DFT results

Hf₂PZr (No. 63) / r²SCAN / d_NN(Hf–P) 2.66 angstrom / d_NN(Zr–P) 2.81 angstrom
In₂IrLa₂Pd₃ (No. 156) / r²SCAN / d_NN(Ir–In) 2.73 angstrom / d_NN(Pd–In) 2.76 angstrom / d_NN(La–Ir) 2.97 angstrom / d_NN(La–Pd) 3.07 angstrom